Calculated properties

r2SCAN meta-GGA gives YMnAsO6 (space group P312) (temperature: 300) (remark: without scattering by spins) a lattice thermal conductivity along the most conductive direction at 300 K (BTE, r2SCAN) of 15.19 W/(m·K), an average LTC at 300 K excluding isotope scattering, from r2SCAN Boltzmann transport calculations of 13.99 W/(m·K), a κ_lat along the a axis at 300 K from the phonon Boltzmann equation in r2SCAN of 15.19 W/(m·K), a κ_lat,b (300 K, BTE, r2SCAN) of 15.19 W/(m·K) and a c-axis lattice thermal conductivity at 300 K from the Boltzmann transport equation with r2SCAN of 11.55 W/(m·K). r2SCAN meta-GGA gives YAlTeO6 (space group P312) (temperature: 300) a lattice thermal conductivity along the most conductive direction at 300 K (BTE, r2SCAN) of 13.96 W/(m·K), an average LTC at 300 K excluding isotope scattering, from r2SCAN Boltzmann transport calculations of 13.08 W/(m·K), a four-phonon contribution to the total scattering rate of heat-carrying phonons at 300 K (BTE, r2SCAN) of 2.5 %, a phonon mean free path at 50% cumulative lattice thermal conductivity at 300 K (BTE, r2SCAN) of 47.1 nm, a κ_lat along the a axis at 300 K from the phonon Boltzmann equation in r2SCAN of 13.96 W/(m·K) and a κ_lat,b (300 K, BTE, r2SCAN) of 13.96 W/(m·K). r2SCAN meta-GGA predicts that Ge2SiO6 (space group P42/mnm) (temperature: 300) has a lattice thermal conductivity along the most conductive direction at 300 K (BTE, r2SCAN) of 42.40 W/(m·K), an average LTC at 300 K excluding isotope scattering, from r2SCAN Boltzmann transport calculations of 38.09 W/(m·K), a four-phonon contribution to the total scattering rate of heat-carrying phonons at 300 K (BTE, r2SCAN) of 2.0 %, a phonon mean free path at 50% cumulative lattice thermal conductivity at 300 K (BTE, r2SCAN) of 90.1 nm, a κ_lat along the a axis at 300 K from the phonon Boltzmann equation in r2SCAN of 33.35 W/(m·K) and a κ_lat,b (300 K, BTE, r2SCAN) of 33.35 W/(m·K). r2SCAN+rVV10 gives NaYSnTe3 (space group Imm2) (temperature: 300) a lattice thermal conductivity along the most conductive direction at 300 K (BTE, r2SCAN) of 3.28 W/(m·K), an average LTC at 300 K excluding isotope scattering, from r2SCAN Boltzmann transport calculations of 1.91 W/(m·K), a four-phonon contribution to the total scattering rate of heat-carrying phonons at 300 K (BTE, r2SCAN) of 17.6 %, a phonon mean free path at 50% cumulative lattice thermal conductivity at 300 K (BTE, r2SCAN) of 10.5 nm, a κ_lat along the a axis at 300 K from the phonon Boltzmann equation in r2SCAN of 1.51 W/(m·K) and a κ_lat,b (300 K, BTE, r2SCAN) of 3.28 W/(m·K). r2SCAN meta-GGA gives In3 S3 Tl1 (space group Pnnm) (temperature: 300) a lattice thermal conductivity along the most conductive direction at 300 K (BTE, r2SCAN) of 1.67 W/(m·K), an average LTC at 300 K excluding isotope scattering, from r2SCAN Boltzmann transport calculations of 1.02 W/(m·K), a four-phonon contribution to the total scattering rate of heat-carrying phonons at 300 K (BTE, r2SCAN) of 13.0 %, a phonon mean free path at 50% cumulative lattice thermal conductivity at 300 K (BTE, r2SCAN) of 14.2 nm, a κ_lat along the a axis at 300 K from the phonon Boltzmann equation in r2SCAN of 0.55 W/(m·K) and a κ_lat,b (300 K, BTE, r2SCAN) of 0.82 W/(m·K). r2SCAN meta-GGA gives Hf2 O16 Ta2 Zn1 Zr3 (space group P1) (temperature: 300) a lattice thermal conductivity along the most conductive direction at 300 K (BTE, r2SCAN) of 4.24 W/(m·K), an average LTC at 300 K excluding isotope scattering, from r2SCAN Boltzmann transport calculations of 3.59 W/(m·K), a four-phonon contribution to the total scattering rate of heat-carrying phonons at 300 K (BTE, r2SCAN) of 8.4 %, a phonon mean free path at 50% cumulative lattice thermal conductivity at 300 K (BTE, r2SCAN) of 21.2 nm, a κ_lat along the a axis at 300 K from the phonon Boltzmann equation in r2SCAN of 2.91 W/(m·K) and a κ_lat,b (300 K, BTE, r2SCAN) of 3.63 W/(m·K). r2SCAN+rVV10 gives S1 Se8 (space group C2) a lattice thermal conductivity along the most conductive direction at 300 K (BTE, r2SCAN) of 3.47 W/(m·K). r2SCAN meta-GGA gives S1 Se1 Zn2 (space group P-4m2) (temperature: 300) a lattice thermal conductivity along the most conductive direction at 300 K (BTE, r2SCAN) of 18.84 W/(m·K), an average LTC at 300 K excluding isotope scattering, from r2SCAN Boltzmann transport calculations of 19.11 W/(m·K), a four-phonon contribution to the total scattering rate of heat-carrying phonons at 300 K (BTE, r2SCAN) of 13.8 %, a phonon mean free path at 50% cumulative lattice thermal conductivity at 300 K (BTE, r2SCAN) of 268.5 nm, a κ_lat along the a axis at 300 K from the phonon Boltzmann equation in r2SCAN of 18.84 W/(m·K) and a κ_lat,b (300 K, BTE, r2SCAN) of 18.84 W/(m·K). r2SCAN meta-GGA predicts that Co1 Cu1 Hf2 Sn2 (space group P-42c) has a lattice thermal conductivity along the most conductive direction at 300 K (BTE, r2SCAN) of 12.02 W/(m·K). r2SCAN+rVV10 predicts that Bi1 Cs1 (space group P2₁2₁2₁) (temperature: 300) has a lattice thermal conductivity along the most conductive direction at 300 K (BTE, r2SCAN) of 0.32 W/(m·K), an average LTC at 300 K excluding isotope scattering, from r2SCAN Boltzmann transport calculations of 0.23 W/(m·K), a four-phonon contribution to the total scattering rate of heat-carrying phonons at 300 K (BTE, r2SCAN) of 14.2 %, a phonon mean free path at 50% cumulative lattice thermal conductivity at 300 K (BTE, r2SCAN) of 6.0 nm, a κ_lat along the a axis at 300 K from the phonon Boltzmann equation in r2SCAN of 0.17 W/(m·K) and a κ_lat,b (300 K, BTE, r2SCAN) of 0.32 W/(m·K). r2SCAN meta-GGA gives Al1 Be1 N1 O3 Si1 (space group Pca2₁) a lattice thermal conductivity along the most conductive direction at 300 K (BTE, r2SCAN) of 25.43 W/(m·K). r2SCAN meta-GGA predicts that Ac1 H1 O1 (space group R-3m) (temperature: 300) has a lattice thermal conductivity along the most conductive direction at 300 K (BTE, r2SCAN) of 20.90 W/(m·K), an average LTC at 300 K excluding isotope scattering, from r2SCAN Boltzmann transport calculations of 18.03 W/(m·K), a four-phonon contribution to the total scattering rate of heat-carrying phonons at 300 K (BTE, r2SCAN) of 4.0 %, a phonon mean free path at 50% cumulative lattice thermal conductivity at 300 K (BTE, r2SCAN) of 149.6 nm, a κ_lat along the a axis at 300 K from the phonon Boltzmann equation in r2SCAN of 20.90 W/(m·K) and a κ_lat,b (300 K, BTE, r2SCAN) of 20.90 W/(m·K). r2SCAN meta-GGA gives Cd1 I4 Zn1 (space group P-43n) (temperature: 300) a lattice thermal conductivity along the most conductive direction at 300 K (BTE, r2SCAN) of 0.20 W/(m·K), an average LTC at 300 K excluding isotope scattering, from r2SCAN Boltzmann transport calculations of 0.20 W/(m·K), a four-phonon contribution to the total scattering rate of heat-carrying phonons at 300 K (BTE, r2SCAN) of 26.0 %, a phonon mean free path at 50% cumulative lattice thermal conductivity at 300 K (BTE, r2SCAN) of 13.9 nm, a κ_lat along the a axis at 300 K from the phonon Boltzmann equation in r2SCAN of 0.20 W/(m·K) and a κ_lat,b (300 K, BTE, r2SCAN) of 0.20 W/(m·K). r2SCAN+rVV10 gives Bi6 O12 Te1 (space group R-3) (temperature: 300) a lattice thermal conductivity along the most conductive direction at 300 K (BTE, r2SCAN) of 3.42 W/(m·K), an average LTC at 300 K excluding isotope scattering, from r2SCAN Boltzmann transport calculations of 2.48 W/(m·K), a four-phonon contribution to the total scattering rate of heat-carrying phonons at 300 K (BTE, r2SCAN) of 8.8 %, a κ_lat along the a axis at 300 K from the phonon Boltzmann equation in r2SCAN of 2.01 W/(m·K), a κ_lat,b (300 K, BTE, r2SCAN) of 2.01 W/(m·K) and a c-axis lattice thermal conductivity at 300 K from the Boltzmann transport equation with r2SCAN of 3.42 W/(m·K). r2SCAN meta-GGA gives N2 Th1 Zn1 (space group P6₃/mmc) (temperature: 300) a lattice thermal conductivity along the most conductive direction at 300 K (BTE, r2SCAN) of 20.89 W/(m·K), an average LTC at 300 K excluding isotope scattering, from r2SCAN Boltzmann transport calculations of 20.28 W/(m·K), a four-phonon contribution to the total scattering rate of heat-carrying phonons at 300 K (BTE, r2SCAN) of 7.1 %, a phonon mean free path at 50% cumulative lattice thermal conductivity at 300 K (BTE, r2SCAN) of 134.9 nm, a κ_lat along the a axis at 300 K from the phonon Boltzmann equation in r2SCAN of 19.39 W/(m·K) and a κ_lat,b (300 K, BTE, r2SCAN) of 19.39 W/(m·K). r2SCAN meta-GGA predicts that Be1 N4 Si2 Zn1 (space group I-4) (temperature: 300, grain: 20) has a lattice thermal conductivity along the most conductive direction at 300 K (BTE, r2SCAN) of 59.97 W/(m·K), an average LTC at 300 K excluding isotope scattering, from r2SCAN Boltzmann transport calculations of 58.46 W/(m·K), a four-phonon contribution to the total scattering rate of heat-carrying phonons at 300 K (BTE, r2SCAN) of 2.0 %, a phonon mean free path at 50% cumulative lattice thermal conductivity at 300 K (BTE, r2SCAN) of 223.8 nm, a κ_lat along the a axis at 300 K from the phonon Boltzmann equation in r2SCAN of 49.81 W/(m·K) and a κ_lat,b (300 K, BTE, r2SCAN) of 49.81 W/(m·K). r2SCAN meta-GGA gives Ag1 Ge2 O12 Sc2 Sr2 V1 (space group I4₁/acd) (temperature: 300) a lattice thermal conductivity along the most conductive direction at 300 K (BTE, r2SCAN) of 2.00 W/(m·K), an average LTC at 300 K excluding isotope scattering, from r2SCAN Boltzmann transport calculations of 1.75 W/(m·K), a four-phonon contribution to the total scattering rate of heat-carrying phonons at 300 K (BTE, r2SCAN) of 18.4 %, a phonon mean free path at 50% cumulative lattice thermal conductivity at 300 K (BTE, r2SCAN) of 4.0 nm, a κ_lat along the a axis at 300 K from the phonon Boltzmann equation in r2SCAN of 1.61 W/(m·K) and a κ_lat,b (300 K, BTE, r2SCAN) of 1.61 W/(m·K). r2SCAN+rVV10 predicts that Al1 P1 (space group P6₃mc) (temperature: 300) has a lattice thermal conductivity along the most conductive direction at 300 K (BTE, r2SCAN) of 90.65 W/(m·K), an average LTC at 300 K excluding isotope scattering, from r2SCAN Boltzmann transport calculations of 85.84 W/(m·K), a four-phonon contribution to the total scattering rate of heat-carrying phonons at 300 K (BTE, r2SCAN) of 8.0 %, a phonon mean free path at 50% cumulative lattice thermal conductivity at 300 K (BTE, r2SCAN) of 234.0 nm, a κ_lat along the a axis at 300 K from the phonon Boltzmann equation in r2SCAN of 90.65 W/(m·K) and a κ_lat,b (300 K, BTE, r2SCAN) of 90.65 W/(m·K). Measurements on Al1 P1 (zincblende, F-43m) find a thermal conductivity of 90 W/(m K) (298 K). r2SCAN+rVV10 predicts that Cd3 Cs2 Te4 (space group Ibam) (temperature: 300) has a lattice thermal conductivity along the most conductive direction at 300 K (BTE, r2SCAN) of 0.58 W/(m·K), an average LTC at 300 K excluding isotope scattering, from r2SCAN Boltzmann transport calculations of 0.53 W/(m·K), a four-phonon contribution to the total scattering rate of heat-carrying phonons at 300 K (BTE, r2SCAN) of 14.8 %, a phonon mean free path at 50% cumulative lattice thermal conductivity at 300 K (BTE, r2SCAN) of 11.9 nm, a κ_lat along the a axis at 300 K from the phonon Boltzmann equation in r2SCAN of 0.56 W/(m·K) and a κ_lat,b (300 K, BTE, r2SCAN) of 0.58 W/(m·K). r2SCAN+rVV10 predicts that Ir1 Sn1 Ta1 (space group F-43m) (temperature: 300) has a lattice thermal conductivity along the most conductive direction at 300 K (BTE, r2SCAN) of 22.89 W/(m·K), an average LTC at 300 K excluding isotope scattering, from r2SCAN Boltzmann transport calculations of 23.34 W/(m·K), a four-phonon contribution to the total scattering rate of heat-carrying phonons at 300 K (BTE, r2SCAN) of 4.0 %, a phonon mean free path at 50% cumulative lattice thermal conductivity at 300 K (BTE, r2SCAN) of 67.9 nm, a κ_lat along the a axis at 300 K from the phonon Boltzmann equation in r2SCAN of 22.89 W/(m·K) and a κ_lat,b (300 K, BTE, r2SCAN) of 22.89 W/(m·K). r2SCAN meta-GGA gives Al1 Cu1 Mg30 O32 (space group P4/mmm) a lattice thermal conductivity along the most conductive direction at 300 K (BTE, r2SCAN) of 20.41 W/(m·K) and a lattice thermal conductivity enhancement on isotopic purification at 300 K (r2SCAN) of 3.4 %. r2SCAN meta-GGA gives B2 C2 Mg1 (space group Cmce) a lattice thermal conductivity along the most conductive direction at 300 K (BTE, r2SCAN) of 34.83 W/(m·K) and a lattice thermal conductivity enhancement on isotopic purification at 300 K (r2SCAN) of 12.1 %. r2SCAN+rVV10 gives H1 N1 O1 Sn1 (space group C2/m) (temperature: 300) a lattice thermal conductivity along the most conductive direction at 300 K (BTE, r2SCAN) of 52.55 W/(m·K), an average LTC at 300 K excluding isotope scattering, from r2SCAN Boltzmann transport calculations of 39.78 W/(m·K), a four-phonon contribution to the total scattering rate of heat-carrying phonons at 300 K (BTE, r2SCAN) of 4.5 %, a phonon mean free path at 50% cumulative lattice thermal conductivity at 300 K (BTE, r2SCAN) of 121.3 nm, a κ_lat along the a axis at 300 K from the phonon Boltzmann equation in r2SCAN of 12.18 W/(m·K) and a κ_lat,b (300 K, BTE, r2SCAN) of 52.55 W/(m·K). r2SCAN meta-GGA gives Cd1 Ge1 In2 N4 (space group Pc) a lattice thermal conductivity along the most conductive direction at 300 K (BTE, r2SCAN) of 32.81 W/(m·K).